First-principles data

Within DFT (r2SCAN), the point defect Se_P in Cd2Si2PAs3 [C2] (1 in every 4 substituted) is found to have a ΔE_sub of 0.8 eV.
Within hybrid DFT (HSE06), the (100) surface of CaPtSiGe2 [I4mm] (17.4 Å film) is found to have a workfunction of 4.2 eV.
A neutral Sc-on-Al antisite in ScHfAl4 [F-43m] (48-atom cell, from the pure elements) was studied in PET-OMat-S (machine-learned potential), where its energy of formation equals 1.3 eV.
The point defect V_Ti⁰ in Hf2Ti2C3N [R-3m] (pure-element reservoirs, 32-atom supercell) was studied in PET-OMAD-S (machine-learned potential), where its energy of formation equals 7.3 eV.